Simulation summary

At the RPBE level, Ru [Fm-3m] (in shear on (111) along [1-10], other stresses relaxed) shows a true shear stress at a shear strain of 1.4% of 1.94 GPa, a true shear stress at a shear strain of 3.5% of 4.82 GPa and a true shear stress at a shear strain of 7% of 9.86 GPa.
At the DFT (r2SCAN) level, cubic ZnTe [F-43m] (shear plane (111), shear direction [1-10], remaining stresses zero) shows a true shear stress at a shear strain of 21% of 3.30 GPa, a true shear stress at a shear strain of 24.5% of 3.59 GPa, a true shear stress at a shear strain of 28% of 3.81 GPa, a true shear stress at a shear strain of 31.5% of 4.00 GPa, a true shear stress at a shear strain of 35% of 4.14 GPa and a true shear stress at a shear strain of 38.5% of 4.23 GPa.